SrIrIn (Pnma) by r²SCAN -> electronic density of states at the Fermi level N(EF) 0.42 per eV per atom
lithium selenate (R-3) by r2SCAN shifted to the HSE06 gap -> direct-transition absorption onset at α = 1 × 10⁴ cm⁻¹ 6.73 eV, calculated offset of the absorption onset above the band gap 0.46 eV, direct-transition absorption onset at α = 10 × 10⁴ cm⁻¹ 7.26 eV, α_direct at λ = 589 nm 0.00 per μm, photovoltaic efficiency limit of a 0.5 μm film from direct optical transitions 0.0 %
SrFeCl4 (I4122) by r2SCAN+U+rVV10 -> ⟨q_Bader⟩(Sr) 1.66 e, ⟨q_Bader⟩(Fe) 1.34 e, ⟨q_Bader⟩(Cl) -0.75 e
VCuZnAl (P4mm) by r²SCAN -> Re εr at 633 nm wavelength 0.70, ε2 at 633 nm 27